First-principles data

Q: What does HSE06 give for TlCdTeBr in P3m1, trigonal?
A: The calculated least direct gap is 2.30 eV, the calculated band gap with spin-orbit coupling is 2.02 eV and the calculated least direct gap with spin-orbit coupling is 2.10 eV.

Q: What does r²SCAN give for Ti6Ga2N in I4/mmm?
A: The mean Bader basin volume (Ti) is 12.5 Å³, the mean Bader basin volume (Ga) is 23.5 Å³ and the mean Bader basin volume (N) is 11.5 Å³.

Task: estimate the r2SCAN+rVV10 result for iron niobium sulfide (FeNb₂S₆) in C2/m, monoclinic.
Answer: magnetic moment 0.00 μB per atom

Task: estimate the r2SCAN+U result for bismuth iron vanadium oxide (BiFeVO₅) in P1̄, triclinic.
Answer: energy above hull 0.0 meV/atom, density 5.94 g/cm³ and formation energy with spin-orbit coupling -1.867 eV/atom